First-principles data

Compound  Symmetry  Theory  Remark  Result  measured
CmBr2  P63/mmc  HSE06  -  calculated smallest direct gap 1.70 eV  -
Cl4SrZn  I41/a, #88  HSE06  -  calculated smallest direct gap 6.06 eV; calculated E_g^SOC 6.03 eV  -
CrIrO6Ti  P42nm, #102  HSE06  -  calculated smallest direct gap 0.97 eV  -
Ba2CeGeO6  Fm-3m  HSE06  -  calculated smallest direct gap 3.86 eV; calculated E_g^SOC 3.79 eV  -
Cl5K2ORe  Pnma, #62  HSE06  -  calculated smallest direct gap 2.27 eV; calculated E_g^SOC 2.25 eV; calculated minimum vertical band gap in the presence of SOC 2.25 eV  -
Br4NpTl  C2/c, #15  HSE06  -  calculated smallest direct gap 2.95 eV  -
CsRbSe3V  C2/m, #12  HSE06  -  calculated smallest direct gap 2.30 eV  -
O12P2SScTa  Cc, #9  HSE06  -  calculated smallest direct gap 4.93 eV; calculated E_g^SOC 4.88 eV; calculated minimum vertical band gap in the presence of SOC 4.88 eV  -
Cs2Cu3F10Ni  P-1, #2  r²SCAN+U  -  calculated smallest direct gap 1.18 eV  -
BiRuTe  P21/c, #14  HSE06  -  calculated smallest direct gap 1.02 eV; calculated E_g^SOC 0.76 eV; calculated minimum vertical band gap in the presence of SOC 0.84 eV  -
CrP4Rb6  P63mc, #186  r²SCAN+rVV10  -  calculated smallest direct gap 0.51 eV  -
Co3Cs2F12Ni  C2/m, #12  HSE06  -  calculated smallest direct gap 2.18 eV  -
Rb2LiAuH4  Fddd  HSE06  -  calculated smallest direct gap 2.95 eV; calculated E_g^SOC 2.93 eV; calculated minimum vertical band gap in the presence of SOC 2.93 eV  -
Li3Pm2S6Y  C2/m, #12  HSE06  4f levels left out  calculated smallest direct gap 3.20 eV  -
SrHf4(PO4)6  R-3  HSE06  -  calculated smallest direct gap 7.08 eV; calculated E_g^SOC 7.05 eV; calculated minimum vertical band gap in the presence of SOC 7.06 eV  -
Br8HgNa3Tl3  R-3m, #166  HSE06  -  calculated smallest direct gap 2.93 eV; calculated E_g^SOC 2.66 eV; calculated minimum vertical band gap in the presence of SOC 2.89 eV  -
PbS2  Pnnm, #58  HSE06  -  calculated smallest direct gap 1.62 eV; calculated E_g^SOC 0.89 eV; calculated minimum vertical band gap in the presence of SOC 1.22 eV  -
CoI4Li2  I-42m, #121  HSE06  -  calculated smallest direct gap 3.46 eV; calculated E_g^SOC 3.19 eV  -
CsK2YbCr2O8  Cm  HSE06  -  calculated smallest direct gap 2.28 eV  -
BaCs2Np2O7  I4/mmm, #139  r²SCAN+U  -  calculated smallest direct gap 1.61 eV; calculated E_g^SOC 1.01 eV  -
C10H18O5  C2, #5  HSE06  -  calculated smallest direct gap 6.71 eV; calculated E_g^SOC 6.71 eV  -
Ca2O4Sn  Pccn, #56  r2SCAN  -  calculated smallest direct gap 3.89 eV; calculated E_g^SOC 3.80 eV  Ca2O4Sn (Pbam): band gap 5.05 eV
C2Fe2Na5O14P2  Pm, #6  HSE06  -  calculated smallest direct gap 1.23 eV  -
Bi2CaLi4  R-3m, #166  HSE06  -  calculated smallest direct gap 1.43 eV; calculated E_g^SOC 0.36 eV; calculated minimum vertical band gap in the presence of SOC 0.81 eV  -
Br2Cl2CuFe  P1, #1  HSE06  -  calculated smallest direct gap 2.15 eV  -
BiF8NaPd2  I422, #97  HSE06  -  calculated smallest direct gap 3.27 eV; calculated E_g^SOC 2.95 eV; calculated minimum vertical band gap in the presence of SOC 3.01 eV  -
GeNaO12P3Ti  R-3, #148  HSE06  -  calculated smallest direct gap 4.93 eV; calculated E_g^SOC 4.92 eV  -
LiPaBr4  C2/m  HSE06  -  calculated smallest direct gap 0.91 eV  -
InLiSe4Sn  I-4, #82  HSE06  -  calculated smallest direct gap 2.30 eV; calculated E_g^SOC 2.19 eV; calculated minimum vertical band gap in the presence of SOC 2.19 eV  -
FeS2  C2/m, #12  HSE06  -  calculated smallest direct gap 2.49 eV; calculated E_g^SOC 1.82 eV  -
CrF3·9H2O  R3  HSE06  -  calculated smallest direct gap 6.06 eV  -
LuO6Ra2Sb  Fm-3m, #225  r2SCAN  -  calculated smallest direct gap 4.00 eV; calculated E_g^SOC 3.98 eV  -